Simulation summary

bare m-HfO2(001) surface, surface Hf atom (bonded to 6 O, and to O of the adsorbate; 1.1 Å below the adsorbate-free surface's top heavy atom) beside intact adsorbed EtOH, adsorbed at an areal density of 0.95/nm² by r²SCAN ΔSCF on r²SCAN+rVV10 geometries (remark: its lab check passed, but had no case like this; the surface is metastable, as it has a lower form; at best metastable, as a reacted form is lower; less sure for a transition metal in a compound) → Hf 4f7/2 relative binding energy (substrate line set to zero) 0.12 eV, Hf 4f7/2 CLS in the initial-state approximation, relative to the substrate peak 0.00 eV, final-state term of ΔE_B(Hf 4f7/2) relative to the substrate peak 0.12 eV
clean W(110), Hf atom (in C8H23HfN4; bonded to 4 N) of reacted Hf(NMe2)4 (split into C8H23HfN4 (on W) and H (on W)), adsorbed at an areal density of 0.88/nm² by RPBE ΔSCF on r²SCAN+rVV10 geometries (remark: not checked against measurements; other products may be lower; less sure for a transition metal in a compound) → core-level Hf 4f7/2 binding-energy shift (relative to Hf bonded to 4 N in gaseous Hf(NMe2)4, after adding the adsorbate-free surface's work function) -0.27 eV
gaseous methoxo(methyl)bis(methylcyclopentadienyl)hafnium (Hf(MeCp)2Me(OMe)), Hf atom (bonded to O and 11 C), free molecule by HSE06 ΔSCF on r²SCAN+rVV10 geometries (remark: its lab check passed, but lacked some of these elements; less sure for a transition metal in a compound) → Hf 4f7/2 XPS peak shift in binding energy, referenced to Hf with 4 bonded Cl neighbours in HfCl4 vapour -3.58 eV
SiO2(101) (α-cristobalite, single SiOH: 4.9 nm⁻²), Hf atom (in Cl3H2HfO3Ti; bonded to 3 O, and to 2 O of the surface) of the adsorbed product of the step Hf-O-H* + TiCl4 → Hf-O-TiCl3* + HCl (earlier: HfCl4 binds at O-H and loses Cl as HCl, then H2O replaces the grafted group's Cl with OH, releasing HCl (three times)), adsorbed at an areal density of 0.61/nm² by HSE06 ΔSCF on r²SCAN+rVV10 geometries (remark: not checked against measurements; the product may have lower forms; less sure for a transition metal in a compound) → Hf 4f7/2 XPS peak shift in binding energy, referenced to Hf with 4 bonded Cl neighbours in HfCl4 vapour -1.07 eV